{"compound": "α-cristobalite SiO2(101) with a single-silanol surface concentration of 4.9 × 10¹⁴ cm⁻²", "system": "reaction O-H* + BF3 → O-BF2* + HF (first ligand exchange), 1.63 nm² cell", "method": "transition-state theory on r2SCAN+rVV10", "remark": "this method missed its lab check on barriers", "log10 reaction rate (s⁻¹ per free site, from the gas, 1 Torr, 100 °C)": 1.2, "log10 reaction rate (s⁻¹ per free site, from the gas, 1 Torr, 200 °C)": 1.0, "log10 reaction rate (s⁻¹ per free site, from the gas, 1 Torr, 300 °C)": 0.9, "log10 reaction rate (s⁻¹ per free site, from the gas, 1 Torr, 400 °C)": 0.8, "log10(k_f/s⁻¹) at 100 °C starting from the adsorbed pre-reaction complex": 4.3, "log10(k_f/s⁻¹) at 200 °C starting from the adsorbed pre-reaction complex": 5.9}